stibnite antimony trisulfide, Ar in an interstitial position (Ar_i)
functional: r2SCAN+rVV10
remark: the guest may have taken a host atom's site
distance from the Ar atom to its nearest neighbour, S (charge +2): 3.09 Å

1T-HfS2 (P-3m1), interstitial Ar
functional: r2SCAN+rVV10
distance from the Ar atom to its nearest neighbour, S (charge +2): 2.68 Å
distance from the Ar atom to its nearest neighbour, S (charge 0): 2.81 Å